DFT results

According to AM05, CsKC₈N₆ (Cm) has a volume of 22.0 Å^3/atom.
According to r²SCAN, InAu₂Sb (Pm) has a volume of 22.2 Å^3/atom.
At the DFT-LDA level, Rb₂NaIrCl₆ (Fm-3m) shows a double refraction (ne − no) of 0.000.
According to SOGGA, SrAgGe3 (I4mm) has a volume of 21.1 Å^3/atom.